First-principles data

additional Cl atom in a-Ta4N, mean across simulation boxes, uncorrected for zero-point motion by PBEsol on rescaled r2SCAN geometries (remark: not checked against measurements; for H in metallic glasses such barriers are mostly above the measured ones; a learned potential made the glass) -> E_a,perm (per atom, vs. Cl2 gas) 2.15 eV
hydroxylated monoclinic HfO2(001), with 7.6 bridging OH per nm², band of the antisymmetric Hf-O stretch of OH bonded to two Hf (mixed with the bend of OH bonded to two Hf; symmetric Hf-O stretch of OH bonded to two Hf; 3 modes per cell) at the reacting site before the step O-H* + MoO2Cl2 → O-MoO2Cl* + HCl, 1.1 nm² cell by DFT (PBEsol) (remark: not checked against measurements; less sure, as it couples to atoms that were held; rough, from few k-points) -> per-cell infrared absorption intensity summed over x and y in the surface plane 450 km/mol
reaction Si(OH)2(NH2)(NHSiH3) + H2O2 → SiH3(NH2) + Si(OH)2(NH2)(OOH) in aqueous solution, purely implicit solvation in pure water, undissociated molecules at 1 M by ωB97M-V/C-PCM//B3LYP-D4 (remark: checked against only a few measurements) -> reaction free energy at 25 °C -22.9 kJ mol⁻¹
amorphous Ga2O3, O atom (bonded to 3 Ga at 1.81 to 2.05 Å), defect-free, quenched sample 7 by HSE06 on r2SCAN geometries (remark: such values missed their lab check; a learned potential made the glass) -> ¹⁷O quadrupole coupling C_Q (eQV_zz/h) 4.90 MHz
an extra Ga atom in amorphous W36Si14N50, relaxed from the largest voids, mean over sites by r2SCAN meta-GGA (remark: a learned potential made the glass) -> electrons lost by Ga at its resting site (Bader analysis) 1.15 e, Bader volume of Ga at its equilibrium site 12.7 Å³, atomic magnetic moment of Ga at a local energy minimum 0 μ_B, nearest-neighbor distance of Ga in the relaxed structure 1.97 angstrom
otherwise H-terminated Si(110), reaction Ge2H6(g) → Ge2H5* + H* (dissociative adsorption) at two top atoms that face each other across a trough (bare Si and bare Si), cell cross-section 1.25 nm² parallel to the surface by transition-state theory on r2SCAN+rVV10 (remark: this method missed its lab check on barriers; a barrierless path may exist) -> base-10 logarithm of the rate constant (s⁻¹) at 800 °C, with the adsorbed state as the initial state 12.1
F adatom on freestanding monolayer 2H-WS2 under 2% biaxial tensile strain by rev-vdW-DF2 (remark: such values missed their lab check) -> donor level (+1/0) above E_v 0.23 eV, donor level (+1/0) below E_c 1.22 eV, (+1/0) charge transition level relative to the vacuum level -5.64 eV, acceptor level (0/-1) above E_v 0.79 eV, acceptor level (0/-1) below E_c 0.66 eV, (0/-1) charge transition level relative to the vacuum level -5.07 eV
atomic Rh adsorbed on Si-terminated MnP-type RhSi(011) (axes b < a < c) precovered with 2.5 Cl per nm², 1.58 nm² of surface per periodic cell by rev-vdW-DF2 -> net Bader charge of the adsorbate -0.58 e, ΔΦ_ads -0.15 eV, harmonic ν_max of the adsorbate 189 cm⁻¹
S-on-O substitution near the interface between an amorphous HfO2 overlayer and a MoS2 monolayer, at a depth of 1.2 Å in amorphous HfO2 from interface 1, 3-fold coordinated by Hf by HSE06+D3(BJ) (remark: one site in one model; includes a wider rearrangement of the stack; not converged with the cell's size; this method missed its lab check; includes rebonding) -> unrelaxed +5 → +4 transition level above the valence band of monolayer MoS2 1.12 eV, reorganization energy in the final charge state, q = +5 → +4 0.78 eV, total mass-weighted displacement, +5/+4 7.9 amu^½ Å
adsorbate-free Ir(111), Co atom (in C11H10Co2O5; bonded to 5 C and Co) of the adsorbed product of the step CCTBA → CO* + C11H10Co2O5* (CCTBA dissociates at its Co-C bond), adsorbed at an areal density of 0.98/nm² by r2SCAN+rVV10 (remark: the product may have lower forms) -> min. Co-C bond distance 1.75 angstrom, d_max(Co–C) 1.99 angstrom, interatomic distance between bonded Co atoms 2.49 angstrom, vertical position with respect to the top non-H surface atom prior to adsorption 4.4 angstrom
zincblende ZnSe, Sr substitutional on Zn (SrZn) by r2SCAN with HSE06 band edges (remark: a further charge may be stable) -> only stable charge state 0.00 e
gas-phase reaction HfCp2Cl2 + SiH(OSiH3)3 → HfHCpCl2 + Si(OSiH3)3(cyclo[CHCHCHCHCH]), second reactant: a molecular model of a hydride; surface modeled: silica by PBE0-D3(BJ)//ωB97X-D3(BJ) (remark: not checked against measurements) -> enthalpy barrier at 298 K with respect to the free reactants on the singlet potential energy surface 147.7 kJ mol⁻¹